Simulation summary

At the r²SCAN+rVV10 level, tetragonal Ba7Sb3O2 (space group I4/mmm) shows a shear elastic modulus of 20.6 GPa, a Young's modulus E of 52.8 GPa, a Poisson's ratio of 0.28, a D_calc of 5.55 g/cm3, a modulus of hydrostatic compression of 40.3 GPa and a universal anisotropy factor AU of 0.13.